Simulation summary

| compound | case | functional | remark | mixing energy relative to isostructural MoSeTe and MoSTe sheets [meV/atom] |
|---|---|---|---|---|
| Mo3SeS2Te3 | sheet | DFT (PBEsol) | doubtful: the cell and its end members may not have kept one structure | -3.196 |